Computed values

When 4H-Ag (P6_3/mmc) is calculated with TASK (remark: not checked against measurements), the ballistic conductance per area (across the (0001) plane) is 0.856 ×10¹⁵ S/m², the ballistic conductance per area (across the (10-10) plane) is 0.865 ×10¹⁵ S/m², the ballistic conductance per area (across the (11-20) plane) is 0.916 ×10¹⁵ S/m², the ballistic conductance per area (across the (10-11) plane) is 0.867 ×10¹⁵ S/m² and the ballistic conductance per area (mean over all planes) is 0.878 ×10¹⁵ S/m².
We ran r²SCAN on an unsupported (010) film with a thickness of 0.31 nm, made of rhodium silicide RhSi (Pnma) (d = 2 ML, current parallel to [001], T = 300 K) (remark: not checked against measurements; very sensitive to the Fermi level) and found that its ballistic conductance per width (Fermi level shifted by -0.2 eV) is 3.77 G₀/nm, its ballistic conductance per width (Fermi level shifted by -0.1 eV) is 3.46 G₀/nm, its ballistic conductance per width (Fermi level shifted by +0.1 eV) is 1.72 G₀/nm and its ballistic conductance per width (Fermi level shifted by +0.2 eV) is 2.50 G₀/nm.
When H2O adsorbed on a full inhibitor layer of pivalic acid (bound by tBuCOOH + OH* → C5H9O2* + H2O; 3.3 per nm²) on amorphous HfO2 with 6.7 OH/nm² (surface cell area 1.19 nm²) is calculated with rev-vdW-DF2//r2SCAN+rVV10 (remark: r2SCAN+rVV10 missed its lab check on layers' densities and losses; one patch of a glass that a learned potential made), the molecular adsorption energy (negative if bound) is -0.68 eV.
When the reaction Hf(NMe2)4 → Hf(NMe2)3* + NMe2* (Hf(NMe2)4 = tetrakis(dimethylamido)hafnium) at a full inhibitor layer of aniline (bound by aniline → C6H6N* + ½ H2; 2.6 per nm²) on bare (110) face of molybdenum (1.54 nm² periodic slab, gas held at 10 Pa) is calculated with transition-state theory on rev-vdW-DF2//r2SCAN+rVV10 (remark: not checked against measurements; from a constrained structure, not a true saddle; the final products' energy is unknown; with estimated vibrations), the log10 of the net rate per site in s⁻¹, ignoring competing reactions (150 °C) is -36.5, the log10 of the net rate per site in s⁻¹, ignoring competing reactions (250 °C) is -30.8 and the log10 of the net rate per site in s⁻¹, ignoring competing reactions (350 °C) is -26.8.
When lanthanum on the gallium site (LaGa) in β-Ga2O3 (C2/m) (4i lattice site bonded to 6 O, mean bond length 2.00 Å, formation energies referenced to the elements in their standard phases) is calculated with r2SCAN with HSE06 band edges (remark: not converged with the cell's size; not checked against measurements), the formation energy with Fermi level in mid gap is -1.91 eV and the most stable charge with Fermi level in mid gap is 0.00 e.
When initially bare RuAl(110), after adsorbing 16.0 N per nm² (1.00 nm² cell) is calculated with r2SCAN+rVV10 (remark: a rebuilt layer, which a real surface needn't reach; r2SCAN+rVV10's magnetism here may be an artefact; this method missed its lab check on level shifts), the work function is 3.60 eV and the change in work function from the unmodified surface is -1.23 eV.
We ran r2SCAN+rVV10 on an isolated Ru adatom on Cu(100) covered with 0.25 ML of N (remark: this method missed its lab check on metal adatoms; the added element's arrangement is assumed) and found that its adsorption energy from the free atom (negative if bound) is -4.576 eV.
We ran B2GP-PLYP-D3(BJ)//ωB97X-D3(BJ) on the gas-phase dissociative ionization e⁻ + MoO2Et → Mo(O)Et + O⁺ + 2 e⁻ (remark: not checked against measurements) and found that its thermochemical threshold energy at 0 K is 20.68 eV.
We ran ωB97M-V/SMD//B3LYP-D4 with no outer waters on the water-solvated [Co(C3H5NO2S)(H2O)3] complex (octahedral, quartet, ligand bound by 1 amine N, 1 carboxyl O and 1 thiol S; ligand, in any protonation state: L-cysteinate) and found that its HOMO energy is -7.823 eV, its LUMO energy (may be a diffuse state) is 0.570 eV, its continuum solvation energy is -233.9 kJ/mol and its dipole moment is 20.52 D.
When the aqueous equilibrium [Cu(C2H3N3)(H2O)5]²⁺ + C2H3N3 ⇌ [Cu(C2H3N3)2(H2O)3]²⁺ + 2 H2O (ligand, in any protonation state: 1,2,4-triazole) is calculated with r2SCAN-D4/SMD//B3LYP-D4 with 12 explicit outer waters (remark: the same calculation in ωB97M-V/SMD missed its lab check; the method's mean absolute error on like measurements is 1.9 log units), the log10 of the binding constant at 25 °C is 4.9.
We ran HSE06 on r2SCAN geometries on a Zn atom (bonded to 4 O; 3.13 Å from the defect) at an O vacancy (charge +2; the missing O was bonded to 2 In, 1 Ga and 1 Zn; nearest metals Zn at 2.0 Å, In at 2.2 Å, Ga at 2.3 Å, In at 2.6 Å and Zn at 3.1 Å) in a-In–Ga–Zn–O with cation ratio In:Ga:Zn = 4:2:3 (remark: such values missed their lab check; a learned potential made the glass) and found that its quadrupole coupling C_Q of ⁶⁷Zn is -16.4 MHz.
When a free-standing (110) film of 10 cation layers cut from rock salt (Fm-3m) MgO (2×2 cell, with 2 × (O added as a peroxide) on each face per 50 Å² cell) is calculated with one-shot HSE06 on r2SCAN+rVV10 orbitals and geometries (remark: not checked against measurements; the k-mesh can miss a band edge), the ionisation energy (mean of both faces) is 6.56 eV, the electron affinity (mean of both faces) is 1.88 eV and the computed band gap (counting any surface states) is 4.68 eV.
We ran B3LYP-D4/C-PCM on the second intermediate in the aqueous cleavage of the Si-O bond of SiF3-OPO(OH)2 (a cluster model of phosphosilicate glass) by HF (3 further explicit waters, etchant at 1 mol/L, associative path; at this point: adduct) and found that its Si-O distance (bond to the leaving group) is 1.799 Å.
When AlHMe2 adsorbed on bare Rh(111) (intact molecule, surface coverage 1.01 nm^-2) is calculated with rev-vdW-DF2 (remark: the same calculation in r2SCAN+rVV10 missed its lab check; counts from the monomer, though the vapour can be largely dimers; at best metastable, as a reacted form is lower in r2SCAN+rVV10), the adsorption energy (negative if bound) is -2.16 eV.
We ran LAK on r2SCAN geometries on an O atom (bonded to 3 In; 2.77 Å from the defect) at an O vacancy holding two H (charge +2; as one H on metal and a hydroxyl; the missing O was bonded to 1 In, 1 Ga and 1 Zn; nearest metals Zn at 1.9 Å, In at 2.1 Å, Ga at 2.7 Å, Zn at 3.4 Å and Zn at 3.4 Å) in amorphous InGaZnO4 of low density (5.53 g/cm³) (remark: such values missed their lab check; a learned potential made the glass) and found that its quadrupole coupling C_Q of ¹⁷O is 4.04 MHz.
When the reaction Al(hfac)* + F* + Hhfac(g) → Al(hfac)2* + HF(g) at a top Al atom (originally bonded to 3 F and 3 O) on fluorinated α-Al2O3(0001), with 10.2 F per nm² (in a rebuilt form of the surface, 1.37 nm² cell) is calculated with HSE06-D3(BJ)//r2SCAN+rVV10 (remark: not checked against measurements; a state may be metastable; the starting site has a lower form; the surface has many rebuilt forms, and lower ones may exist), the reaction energy of the ligand's uptake is 0.04 eV.
We ran PBE0-D3(BJ)//ωB97X-D3(BJ) on electron-impact cracking of SiHFBr gas to SiFBr⁺ + H + 2e⁻ (remark: not checked against measurements) and found that its thermochemical threshold energy at 0 K is 11.68 eV.
When the yttrium tin carbide Y3SnC (Pm-3m) (r2SCAN-relaxed structure) is calculated with r2SCAN with spin–orbit coupling, the product ρλ of resistivity and mean free path (constant mean free path) is 22.5 ×10⁻¹⁶ Ω m².
When gaseous LuOF⁻ (doublet, anion of: fluorooxolutetium) is calculated with ωB97X-D3(BJ), the zero-point energy is 0.087 eV.
When AlBr2Cl adsorbed on Al-terminated γ-TiAl(110) is calculated with optB88-vdW//rev-vdW-DF2 (remark: the same calculation in rev-vdW-DF2 missed its lab check), the adsorption energy (negative if bound) is -2.07 eV and the formation energy (against Al(s), HBr(g), HCl(g) and H2(g)) is -5.34 eV.
When the reaction Hf-N + NH3 → Hf-NH2 + H-N of one molecule with one Hf-N bond in a-Hf2Si2O5N2 (at one 2.06 Å bond picked for a low transition state, with the attacked Hf bonded to 3 O and 2 N, and the leaving N to 4 Hf at angles of 94°, 103° and 136° to the bond, in the product) is calculated with r2SCAN+rVV10 (remark: a learned potential made the glass; other bonds change too; the attacked bond doesn't fully break), the distance from the attacked Hf to the leaving N is 2.31 Å, the distance from the attacked Hf to the molecule's N is 2.21 Å, the distance from the molecule's N to the transferred H is 2.98 Å and the distance from the leaving N to the transferred H is 1.04 Å.
When an isolated pair of neutral H and S atoms (lowest electronic state found, relative to the separate atoms) is calculated with scalar-relativistic LDA (remark: not checked against measurements), the interaction energy (0.05 Å apart) is 3331.7 eV, the interaction energy (0.07 Å apart) is 2141.0 eV, the interaction energy (0.1 Å apart) is 1286.4 eV, the interaction energy (0.125 Å apart) is 908.7 eV, the interaction energy (0.15 Å apart) is 671.7 eV and the interaction energy (0.2 Å apart) is 405.0 eV.
When SiCl4 adsorbed on bare Pt(111) (coverage 0.94 per nm², intact) is calculated with r2SCAN+rVV10 (remark: partly dissociated, with a bond stretched by over 18%; at best metastable, as a reacted form is lower in r2SCAN+rVV10), the shortest bond from adsorbate Cl to surface Pt is 2.37 Å, the shortest bond from adsorbate Si to surface Pt is 2.28 Å and the largest change in Si-Cl bond length on adsorption is 0.397 Å.
When the gas-phase reaction ZrCl3(acac) → ZrCl3 + acac (acac: acetylacetonato) is calculated with a collision-limit estimate on PBE0-D3(BJ) (remark: not checked against measurements), the log10 of an upper bound on the high-pressure rate constant in s⁻¹ (200 °C) is -33.7, the log10 of an upper bound on the high-pressure rate constant in s⁻¹ (300 °C) is -24.3 and the log10 of an upper bound on the high-pressure rate constant in s⁻¹ (400 °C) is -17.7.
We ran ωB97M-V//ωB97X-D3(BJ) on the gas-phase dissociative ionization e⁻ + GaMe(OSiMe3) → GaMe⁺ + OSiMe3 + 2 e⁻ (remark: not checked against measurements) and found that its thermochemical threshold energy at 0 K is 10.82 eV.
We ran r2SCAN+rVV10 on non-polar orthorhombic Hf0.5Zr0.5O2 (space group Pbcn) doped with 3.12 cat.% Ti (fully relaxed, single Zr16Hf15TiO64 SQS) and found that its effective coordination number of Ti is 5.6, its mean bond length of Ti is 1.973 Å, its effective coordination number of Hf is 5.8, its mean bond length of Hf is 2.080 Å, its effective coordination number of Zr is 5.8 and its mean bond length of Zr is 2.095 Å.
We ran transition-state theory on optB88-vdW//r2SCAN+rVV10 on the reaction Hf(NMe2)4 → Hf(NMe2)3* + NMe2* (Hf(NMe2)4 = tetrakis(dimethylamido)hafnium) at a full inhibitor layer of 3-hexyne (bound by hexyne → C6H9* + ½ H2; 3.4 per nm²), less one molecule per cell, on bare (110) face of tungsten (1.48 nm² periodic slab, gas held at 10 Pa) (remark: not checked against measurements; with estimated vibrations) and found that its log10 of the rate constant of the reaction from the adsorbed state in s⁻¹ (250 °C) is -5.3.
We ran B3LYP-D4/C-PCM on the aqueous cleavage of the Si-N bond of Si(NH2)2(OH)-NHSiH3 (a cluster model of silicon nitride) by HCl (3 further explicit waters, etchant at 1 mol/L, its parts already together, associative path) (remark: this method missed its lab check; probably overstates the barrier, as another protonated group would leave first; ωB97M-V's Si-N barriers are far below those from measured etch rates) and found that its Gibbs energy rise at 25 °C (between the two points that set ωB97M-V's barrier) is 107.9 kJ/mol.
We ran r2SCAN+rVV10 on one CO2 molecule in amorphous SiCN:H dielectric whose H atomic fraction is 21% (represented by Si46N32C26H28) (static geometry at the minimum-energy site of one simulation cell, centre 2.15 Å from the closest atom of the guest-free glass, closest contact O···H = 2.18 Å) (remark: the glass is a bond-switching model; for the intact gas, which may also react with the glass) and found that its Bader charge of the molecule is -0.06 e, its longest bond length in the molecule is 1.171 Å, its largest displacement of an atom of the glass is 0.12 Å and its strain energy of the glass is 0.04 eV.
We ran CCSD(T)//PBE0-D3(BJ) on the gas-phase reaction Ga(iPr)3 + HF → Ga(iPr)2F + C3H8 and found that its reaction enthalpy at 298 K is -127.5 kJ/mol.
We ran r2SCAN-D4//ωB97X-D3(BJ) on gas-phase dissociative attachment (e + ZrF4(C2H4) → C2H4 + ZrF4⁻) (remark: not checked against measurements) and found that its thermochemical threshold energy at 0 K is -0.25 eV.
When TiI4* + AlH3* -> AlH3I* + TiI3* on Al-terminated Al3Ti (110) is calculated with optB88-vdW//rev-vdW-DF2 (remark: the same calculation in rev-vdW-DF2 missed its lab check; no saddle was found on the path), the energy of the proposed path's top above the separately adsorbed reactants is 0.54 eV.